Simulation summary

CsK<sub>2</sub>HSe<sub>2</sub>O<sub>8</sub> (Cm, no. 8)
functional: HSE06
average distance from Cs to its 9 nearest neighbors: 3.176 angstrom
average distance from K to its 9 nearest neighbors: 3.052 angstrom

Mg<sub>2</sub>CuNiGe<sub>2</sub>, (010)-cut slab, about 12 Å thick ({001} on the underlying tetragonal axes), with Zn for the outermost Mg
functional: mBEEF
work function φ: 4.53 eV

BiTeS (C2/m, no. 12), (001)-oriented surface, 22.5 Å film
functional: PBEsol
ionization energy: 4.44 eV

VB<sub>3</sub> (C2/m, no. 12)
functional: MACE-MPA-0 (machine-learned potential)
E<sub>f</sub>: -0.47 eV per atom

Ti<sub>4</sub>AuZn (P4/mmm, no. 123), zirconium on the titanium site (Zr<sub>Ti</sub>) (next to 8 Ti and 4 Zn), 1 in 16
functional: r²SCAN
cell length a: 3.059 angstrom
lattice parameter c: 10.74 angstrom
⟨d⟩ from the doped site to its 12 NNs: 2.946 angstrom
volumetric strain based on volume per atom: 1.564 %

ordered Sr<sub>2</sub>Mg<sub>0.5</sub>Zn<sub>0.5</sub>Sb<sub>2</sub> (Cm, no. 8)
functional: PET-MAD-S 1.6+D3(BJ) (machine-learned potential)
K<sub>0</sub>: 35 GPa

Cd4ZnTe5 (I-4), neutral Zn interstitial, 30-atom cell, from the pure elements
functional: vdW-DF3-opt2
remark: doubtful: it includes the strain energy of another functional's geometry
formation energy: 1.60 eV

AcBr2I (Cmcm), (110) surface, 8.9 Å film
functional: HSE06
⟨d<sub>NN</sub>⟩: 3.117 angstrom
film thickness measured between the outermost atomic centers: 8.074 angstrom
minimum interatomic distance: 3.007 angstrom

Sc<sub>2</sub>FeRh<sub>5</sub>B<sub>2</sub> (P4/mbm, no. 127), cobalt on the rhodium site (Co<sub>Rh</sub>) (14-fold site), 1 in 20
functional: PBEsol
cell length a: 9.155 angstrom
lattice parameter c: 3.041 angstrom
⟨d⟩ from the doped site to its 2 NNs: 2.104 angstrom
volumetric strain based on volume per atom: -0.681 %

BaMgAg (Pnma, no. 62), (001)-oriented surface, 9.0 Å film
functional: r²SCAN
calculated electronic band gap: 0.00 eV

SrLaCu<sub>2</sub>As<sub>2</sub> (P-3m1, no. 164), neutral strontium-on-lanthanum antisite (Sr<sub>La</sub>), 24-atom cell
functional: HSE06
D(E) averaged from about 0.4 eV below to about 0.4 eV above E<sub>F</sub>: 0.267 states/eV per atom

ordered Cd<sub>0.75</sub>Hg<sub>0.25</sub>S (Pm, no. 6)
functional: DD-PBE0
calculated widest gap in the density of states around E<sub>F</sub>: 1.711 eV
calculated energy gap between occupied and unoccupied states: 1.711 eV

PbS2 (Pa-3)
functional: HSE12
calculated minimum direct energy gap: 2.138 eV

TiSe<sub>2</sub>, (001)-cut slab, about 8 Å thick, with S for the outermost Se
functional: PBEsol
work function φ: 5.52 eV

Ti<sub>5</sub>WRu<sub>4</sub> (P4/mmm, no. 123)
functional: r2SCAN+SOC
D(E) averaged from about 0.2 eV below to about 0.2 eV above E<sub>F</sub>: 0.421 states/eV per atom

WSe2, Sc substituting for W in a sheet, 25% Sc
functional: TASK
calculated widest gap in the density of states around E<sub>F</sub>: 0.657 eV
calculated energy gap between occupied and unoccupied states: 0.000 eV

AgAl<sub>3</sub> (P4/nmm, no. 129), (100)-oriented surface, 12.9 Å film
functional: r²SCAN
remark: doubtful
D(E) averaged from about 0.2 eV below to about 0.2 eV above E<sub>F</sub>: 0.346 states/eV per atom

TaVO<sub>5</sub> (Pnma, no. 62)
functional: GAM
remark: doubtful: it includes the strain energy of another functional's geometry
E<sub>f</sub>: -2.25 eV per atom

RhCoNiAl<sub>3</sub> (P4mm, no. 99)
functional: PBEsol
cell length a: 2.909 angstrom
lattice parameter c: 8.569 angstrom
mass density: 6.904 g/cm^3
⟨d<sub>NN</sub>⟩: 2.486 angstrom
minimum interatomic distance: 2.466 angstrom

Pb<sub>4</sub>GeTe<sub>5</sub> (I4, no. 79)
functional: r²SCAN
remark: doubtful
hole conductivity effective mass (directional harmonic mean): 0.192 m₀

YPtAl (Pnma, no. 62), (010)-oriented surface, 8.7 Å film
functional: PBEsol
E<sub>surf</sub>: 1.60 J m⁻²

YScN<sub>2</sub> (R3m, no. 160), silicon on the nitrogen site (Si<sub>N</sub>) (site 8 of 8), 1 in 24
functional: r²SCAN
total spin magnetic moment of the cell: 1 μB
max. atomic spin moment m<sub>s</sub>: 0.334 μB

Sc<sub>2</sub>TiZn<sub>3</sub> (P4/mmm, no. 123)
functional: PBEsol
E<sub>f</sub>: -0.31 eV per atom

PtPd<sub>4</sub>Cu<sub>4</sub> (I4/mmm, no. 139)
functional: PBEsol
E<sub>f</sub>: -0.08 eV per atom